First-principles data

At the r2SCAN level, Sc4TaN5 [Immm] shows a bulk resistivity times mean free path along the axis where the product is largest of 56.9 ×10⁻¹⁶ Ω m².

According to r2SCAN, monoclinic ordered Hf0.5Zr2.5C2 [C2/m] has a bulk resistivity times mean free path along the axis where the product is largest of 50.7 ×10⁻¹⁶ Ω m².

According to r2SCAN+rVV10, trigonal Ti3Se2S4 [P3m1] has a bulk resistivity times mean free path along the axis where the product is largest of 565 ×10⁻¹⁶ Ω m².

According to r2SCAN, orthorhombic Ni3Ir3Ga2 [Pmmm] has a bulk resistivity times mean free path along the axis where the product is largest of 42.4 ×10⁻¹⁶ Ω m².

At the r2SCAN level, trigonal Co2PtSb6 [P-31m] shows a bulk resistivity times mean free path along the axis where the product is largest of 22.7 ×10⁻¹⁶ Ω m².

According to r2SCAN, monoclinic La3RuAg2 [P2/m] has a bulk resistivity times mean free path along the axis where the product is largest of 16.9 ×10⁻¹⁶ Ω m².

According to r2SCAN, monoclinic Pd5Sb [C2/m] has a bulk resistivity times mean free path along the axis where the product is largest of 14.5 ×10⁻¹⁶ Ω m².

At the r2SCAN+rVV10 level, tetragonal SrLa2SnO [P4/mmm] shows a bulk resistivity times mean free path along the axis where the product is largest of 15.5 ×10⁻¹⁶ Ω m².

According to r2SCAN, tetragonal LaPd4Se2 [P42/mnm] has a bulk resistivity times mean free path along the axis where the product is largest of 42.9 ×10⁻¹⁶ Ω m².

At the r2SCAN level, monoclinic TaCoSi [P21/m] shows a bulk resistivity times mean free path along the axis where the product is largest of 74.3 ×10⁻¹⁶ Ω m².

At the r2SCAN level, tetragonal Sc2Ni2Rh4B [I4/mmm] shows a bulk resistivity times mean free path along the axis where the product is largest of 17.4 ×10⁻¹⁶ Ω m² and a charge-current spin polarization Pj of -18 %.

According to r2SCAN, tetragonal ErNi4As2 [P42/mnm] has a bulk resistivity times mean free path along the axis where the product is largest of 23.0 ×10⁻¹⁶ Ω m².